Simulation summary

* N dangling bond (backed by two Si) with added H near the interface of nitrided SiO2 on Si(110), Si side of interface 2, d = 0.2 Å: HISS (remark: one site in one model; the defect moves or rebonds away from this site; a lower structure may be missing; the same calculation in HSE06 missed its lab check) binding energy of H relative to a free H atom (positive if bound), charge state 0 before and after binding 3.48 eV, E_b vs. free H atom (E_F = E_V of Si, positive if bound) 2.81 eV, BE relative to gas-phase atomic H (E_F = (E_C + E_V)/2 of Si, positive = favorable binding) 3.48 eV, E_bind (isolated H atom reference, E_F = E_CBM(Si), > 0 if bound) 3.48 eV